Calculated properties

When a Cl atom (in Cl2HSi; bonded to Si; one of 2 alike) of reacted SiHCl3 (split into Cl2HSi (on Ge) and Cl (on Ge)) on adsorbate-free Ge(100) with buckled Ge-Ge dimers in a p(2×2) arrangement (θ = 0.78 nm⁻²) is calculated with r2SCAN on r2SCAN+rVV10 geometries (remark: other products may be lower), the Bader charge of Cl (ground state) is -0.76 e, the Bader charge of Cl (with the core hole, counting its charge) is -0.02 e and the adsorbate's gain of Bader electrons with the core hole (which overstates the charge transfer) is 0.34.
We ran r2SCAN on r2SCAN+rVV10 geometries on a Cl atom (bonded to Si; one of 2 alike) of gaseous dichlorodimethylsilane (SiMe2Cl2) (isolated molecule) and found that its Bader charge of Cl (ground state) is -0.77 e and its Bader charge of Cl (with the core hole, counting its charge) is 0.03 e.
We ran r2SCAN on r2SCAN+rVV10 geometries on a Cl atom (in ClMoO2; bonded to Mo) of reacted MoO2Cl2 (split into ClMo (on Mo), 2 × O (on Mo) and Cl (on Mo)) on clean Mo(110) (θ = 0.89 nm⁻²) (remark: other products may be lower) and found that its Bader charge of Cl (ground state) is -0.56 e.
We ran r2SCAN on r2SCAN+rVV10 geometries on a Cl atom (bonded to Ti) of intact adsorbed TiCl4 on pristine (-111) facet of m-HfO<sub>2</sub> (θ = 0.76 nm⁻²) and found that its Bader charge of Cl (ground state) is -0.50 e, its Bader charge of Cl (with the core hole, counting its charge) is 0.12 e and its adsorbate's gain of Bader electrons with the core hole (which overstates the charge transfer) is 0.25.
We ran r2SCAN on r2SCAN+rVV10 geometries on a Cl atom (bonded to 3 Ru of the surface; one of 2 alike) of the adsorbed product of the step WCl4* → WCl3* + Cl* (earlier: WCl5 dissociates at its bond to Cl) on clean Ru(0001) (θ = 0.99 nm⁻²) (remark: the product may have lower forms) and found that its Bader charge of Cl (ground state) is -0.46 e, its Bader charge of Cl (with the core hole, counting its charge) is -0.02 e, its adsorbate's gain of Bader electrons with the core hole (which overstates the charge transfer) is 0.65 and its range of the initial-state Cl 2p3/2 shifts over the like atoms (highest less lowest) is 0.05 eV.
When the N<sub>C</sub>-Cl<sub>C</sub> complex in 4H-silicon carbide (space group P6<sub>3</sub>mc, #186) (4H polytype, charge 0, on the C site with 4 Si at 1.88 to 1.90 Å, atom: Cl with 4 Si at 2.18 to 2.69 Å and 1 N at 2.80 Å, part of the defect) is calculated with DFT (r2SCAN), the Bader charge of Cl (ground state) is -0.88 e.
When a surface Cl atom (bonded to Mo of the adsorbate; 2.4 Å above the adsorbate-free surface's top heavy atom) beside reacted MoO2Cl2 (turned into Cl3MoO2 (with Cl from the slab, on Si)) on 2×1-reconstructed Si(100) slab with both atoms of every dimer singly Cl-terminated (θ = 0.85 nm⁻²) is calculated with r2SCAN on r2SCAN+rVV10 geometries (remark: other products may be lower; less sure, as electrons probably drifted into a level that the hole pulls down), the Bader charge of Cl (with the core hole, counting its charge) is 0.12 e.
We ran r2SCAN on r2SCAN+rVV10 geometries on a Cl atom (bonded to Al) of intact adsorbed AlCl3 on bare NiAl(110) (coverage 1.08 per nm²) and found that its Bader charge of Cl (ground state) is -0.81 e, its Bader charge of Cl (with the core hole, counting its charge) is -0.04 e and its adsorbate's gain of Bader electrons with the core hole (which overstates the charge transfer) is 0.48.
When a Cl atom (bonded to 3 Cu of the surface; one of 2 alike) of reacted SOCl2 (split into OS (on Cu) and 2 × Cl (on Cu)) on clean Cu(111) (θ = 1.14 nm⁻²) is calculated with r2SCAN on r2SCAN+rVV10 geometries (remark: other products may be lower), the Bader charge of Cl (ground state) is -0.52 e, the Bader charge of Cl (with the core hole, counting its charge) is -0.01 e, the adsorbate's gain of Bader electrons with the core hole (which overstates the charge transfer) is 0.58 and the range of the initial-state Cl 2p3/2 shifts over the like atoms (highest less lowest) is 0.06 eV.
When a Cl atom (bonded to Nb) of intact adsorbed NbCl5 on clean Rh(111) (θ = 1.01 nm⁻²) is calculated with r2SCAN on r2SCAN+rVV10 geometries (remark: at best metastable, as a reacted form is lower; a charge-transfer final state, so the main line may lie higher), the Bader charge of Cl (with the core hole, counting its charge) is 0.02 e and the adsorbate's gain of Bader electrons with the core hole (which overstates the charge transfer) is 0.86.
When Cl<sub>i</sub> in purple gold (space group Fm-3m, #225) (ground-state configuration, 4 Al and 1 Au around Cl, matrix Au forced out of lattice positions) is calculated with DFT (r2SCAN), the Bader charge of Cl is -1.07 e and the Bader volume of Cl is 25.2 Å³.
When the V_Ti–Cl complex in titanium trialuminide (space group I4/mmm, #139) (Cl coordinated by 3 Ti and 9 Al, one Al displaced from its lattice site onto the Ti sublattice) is calculated with DFT (r2SCAN), the Bader charge of Cl is -1.00 e and the Bader volume of Cl is 18.6 Å³.
When a Cl atom (bonded to Ta) of intact adsorbed TaCl5 on TiSi<sub>2</sub>(001) (Strukturbericht C54, clean surface) (θ = 0.64 nm⁻²) is calculated with r2SCAN on r2SCAN+rVV10 geometries (remark: the thin slab distorts; the surface is metastable, as it has a lower form; at best metastable, as a reacted form is lower; a charge-transfer final state, so the main line may lie higher), the Bader charge of Cl (with the core hole, counting its charge) is 0.02 e and the adsorbate's gain of Bader electrons with the core hole (which overstates the charge transfer) is 0.79.
We ran r2SCAN on r2SCAN+rVV10 geometries on a Cl atom (in Cl3Zr; bonded to Zr) of reacted ZrCl4 (split into Cl3Zr (on Co and Si) and Cl (on Co and Si)) on adsorbate-free CoSi<sub>2</sub>(111) cut to expose an intact Si-Co-Si sandwich layer (θ = 0.91 nm⁻²) (remark: other products may be lower) and found that its Bader charge of Cl (ground state) is -0.60 e, its Bader charge of Cl (with the core hole, counting its charge) is 0.03 e and its adsorbate's gain of Bader electrons with the core hole (which overstates the charge transfer) is 0.70.
We ran DFT (r2SCAN) on one chlorine atom introduced into the amorphous MoN structure (in one cell, at the highest saddle of the easiest endless path, with nearby atoms Mo 2.24, Mo 2.32, Mo 2.41, Mo 2.43, N 2.44, N 2.47, N 2.56 Å away) (remark: a learned potential made the glass) and found that its Bader charge of Cl is -0.60 e, its rough partial volume of Cl is 9.9 Å³ and its largest displacement of a host atom (one of N) is 0.58 Å.
We ran r2SCAN on r2SCAN+rVV10 geometries on a Cl atom (bonded to 3 F) of intact adsorbed ClF3 on amorphous Al2O3 with 7.2 OH per nm² (coverage 0.90 per nm²) (remark: one small patch, and a learned potential made the glass; the surface is metastable, as it has a lower form; at best metastable, as a reacted form is lower; less sure, as electrons probably drifted into a level that the hole pulls down) and found that its Bader charge of Cl (with the core hole, counting its charge) is 1.14 e and its adsorbate's gain of Bader electrons with the core hole (which overstates the charge transfer) is 0.64.
When a Cl atom (bonded to 2 Al; one of 2 alike) of gaseous chlorodimethylaluminium dimer ([AlMe2Cl]2) (isolated molecule) is calculated with r2SCAN on r2SCAN+rVV10 geometries, the Bader charge of Cl (ground state) is -0.85 e and the Bader charge of Cl (with the core hole, counting its charge) is -0.05 e.
When a Cl atom (bonded to Si; one of 2 alike) of intact adsorbed SiCl2 on bare RuAl(110) surface (θ = 1.00 nm⁻²) is calculated with r2SCAN on r2SCAN+rVV10 geometries (remark: at best metastable, as a reacted form is lower), the Bader charge of Cl (ground state) is -0.75 e, the Bader charge of Cl (with the core hole, counting its charge) is -0.08 e and the adsorbate's gain of Bader electrons with the core hole (which overstates the charge transfer) is 0.75.
When a Cl atom (bonded to Al; one of 3 alike) of intact adsorbed AlCl3 on fluorinated MgO(111), with 13.1 bridging F per nm² (θ = 1.09 nm⁻²) is calculated with r2SCAN on r2SCAN+rVV10 geometries, the Bader charge of Cl (ground state) is -0.79 e, the Bader charge of Cl (with the core hole, counting its charge) is 0.04 e and the adsorbate's gain of Bader electrons with the core hole (which overstates the charge transfer) is 0.06.
We ran r2SCAN on r2SCAN+rVV10 geometries on a Cl atom (in Cl3MoO; bonded to Mo, and to Ir of the surface; Cl-Mo 2.51 Å, Cl-surface Ir 2.40 Å) of reacted MoOCl4 (split into Cl3MoO (on Ir) and Cl (on Ir)) on clean Ir(111) (θ = 0.98 nm⁻²) (remark: other products may be lower) and found that its Bader charge of Cl (ground state) is -0.45 e, its Bader charge of Cl (with the core hole, counting its charge) is 0.02 e and its adsorbate's gain of Bader electrons with the core hole (which overstates the charge transfer) is 0.70.
When a Cl atom (bonded to 3 Co of the surface; one of 2 alike) of reacted AlCl3 (split into AlCl (on Co) and 2 × Cl (on Co)) on clean Co(0001) (θ = 1.19 nm⁻²) is calculated with r2SCAN on r2SCAN+rVV10 geometries (remark: other products may be lower), the Bader charge of Cl (ground state) is -0.55 e, the Bader charge of Cl (with the core hole, counting its charge) is -0.04 e and the adsorbate's gain of Bader electrons with the core hole (which overstates the charge transfer) is 0.56.
When a Cl atom (bonded to Al of the surface) of reacted SiH2Cl2 (split into ClH2Si (on Al and N) and Cl (on Al)) on bare AlN(10-10) surface (θ = 1.08 nm⁻²) is calculated with r2SCAN on r2SCAN+rVV10 geometries (remark: other products may be lower), the Bader charge of Cl (ground state) is -0.80 e, the Bader charge of Cl (with the core hole, counting its charge) is -0.02 e and the adsorbate's gain of Bader electrons with the core hole (which overstates the charge transfer) is 0.17.
When a Cl atom (in Cl3MoO; bonded to Mo, and to Ni of the surface; one of 2 alike) of reacted MoOCl4 (split into Cl3MoO (on Ni and Si) and Cl (on Si)) on bare NiSi(010), in the setting Pnma, whose b is the shortest axis (coverage 0.89 per nm²) is calculated with r2SCAN on r2SCAN+rVV10 geometries (remark: the thin slab distorts; the surface is metastable, as it has a lower form; other products may be lower), the Bader charge of Cl (ground state) is -0.55 e, the Bader charge of Cl (with the core hole, counting its charge) is -0.02 e, the adsorbate's gain of Bader electrons with the core hole (which overstates the charge transfer) is 0.67 and the range of the initial-state Cl 2p3/2 shifts over the like atoms (highest less lowest) is 0.05 eV.
When interstitial Cl in Ru2Al3 (space group I4/mmm) (most stable site, Cl next to 2 Al and 4 Ru) is calculated with DFT (r2SCAN), the Bader charge of Cl is -1.02 e and the Bader volume of Cl is 13.9 Å³.
We ran r2SCAN on r2SCAN+rVV10 geometries on a Cl atom (bonded to 3 Zn of the surface) of reacted MoO2Cl2 (split into ClMoO2 (on F, O and Zn) and Cl (on Zn)) on fluorinated wurtzite ZnO(10-10), with 11.9 F per nm² (θ = 0.75 nm⁻²) (remark: the surface is metastable, as it has a lower form; other products may be lower) and found that its Bader charge of Cl (ground state) is -0.59 e, its Bader charge of Cl (with the core hole, counting its charge) is 0.04 e and its adsorbate's gain of Bader electrons with the core hole (which overstates the charge transfer) is 0.33.
We ran r2SCAN on r2SCAN+rVV10 geometries on a Cl atom (in a molecule with no bond to the surface; accepting 2 H bonds from O) of intact adsorbed SiMe3Cl on non-crystalline InGaZnO<sub>4</sub> carrying 6.9 OH per nm² of surface (θ = 0.86 nm⁻²) (remark: one small patch, and a learned potential made the glass; the surface is metastable, as it has a lower form; partly dissociated, with a bond stretched by over 18%; at best metastable, as a reacted form is lower) and found that its Bader charge of Cl (ground state) is -0.74 e, its Bader charge of Cl (with the core hole, counting its charge) is 0.02 e and its adsorbate's gain of Bader electrons with the core hole (which overstates the charge transfer) is 0.15.
When a Cl atom (in BClHO; bonded to B) of the adsorbed product of the step O-BCl2* + H2O → O-BCl(OH)* + HCl (earlier: BCl3 binds at O-H and loses Cl as HCl) on silanol-terminated SiO<sub>2</sub> (α-cristobalite, (101) face) with 4.9 single ≡Si–OH sites per nm² (θ = 0.61 nm⁻²) is calculated with r2SCAN on r2SCAN+rVV10 geometries (remark: the product may have lower forms), the Bader charge of Cl (ground state) is -0.72 e, the Bader charge of Cl (with the core hole, counting its charge) is 0.07 e and the adsorbate's gain of Bader electrons with the core hole (which overstates the charge transfer) is 0.14.
When the F<sub>i</sub>-Cl<sub>O</sub> complex in baddeleyite (zirconium dioxide) (charge +2, on the O site with 3 Zr at 2.05 to 2.16 Å, atom: Cl with 2 O at 1.78 to 2.05 Å and 5 Zr at 2.47 to 3.23 Å, part of the defect) is calculated with DFT (r2SCAN), the Bader charge of Cl (ground state) is 0.08 e.
We ran r2SCAN on r2SCAN+rVV10 geometries on a Cl atom (in ClMoO2; bonded to Mo) of the adsorbed product of the step O-H* + MoO2Cl2 → O-MoO2Cl* + HCl on hydroxylated (001) surface of anatase TiO<sub>2</sub> with 4.7 terminal OH groups per nm² (θ = 0.78 nm⁻²) (remark: the real surface's full reconstruction is left out; the product may have lower forms) and found that its Bader charge of Cl (ground state) is -0.45 e, its Bader charge of Cl (with the core hole, counting its charge) is 0.15 e and its adsorbate's gain of Bader electrons with the core hole (which overstates the charge transfer) is 0.31.
When a Cl atom (bonded to Mo, and to Ta of the surface; one of 2 alike) of intact adsorbed MoO2Cl2 on structurally distorted (100)-oriented cubic TaN with a bare surface (θ = 0.65 nm⁻²) is calculated with r2SCAN on r2SCAN+rVV10 geometries (remark: the thin slab distorts; the surface is metastable, as it has a lower form), the Bader charge of Cl (ground state) is -0.66 e, the Bader charge of Cl (with the core hole, counting its charge) is -0.03 e and the adsorbate's gain of Bader electrons with the core hole (which overstates the charge transfer) is 0.57.
We ran r2SCAN on r2SCAN+rVV10 geometries on a Cl atom (bonded to Ti of the surface) of the adsorbed product of the step SiMe3Cl → SiMe3* + Cl* on bare TiN(100) surface (θ = 0.86 nm⁻²) (remark: the product may have lower forms) and found that its Bader charge of Cl (ground state) is -0.73 e, its Bader charge of Cl (with the core hole, counting its charge) is -0.03 e and its adsorbate's gain of Bader electrons with the core hole (which overstates the charge transfer) is 0.35.
When one chlorine atom introduced into the amorphous TaN structure (in one cell, at the highest saddle of the easiest endless path, with nearby atoms Ta 2.29, Ta 2.32, N 2.46, N 2.50, N 2.58, Ta 2.63 Å away) is calculated with DFT (r2SCAN) (remark: a learned potential made the glass), the Bader charge of Cl is -0.71 e, the rough partial volume of Cl is 28.6 Å³ and the largest displacement of a host atom (one of N) is 1.90 Å.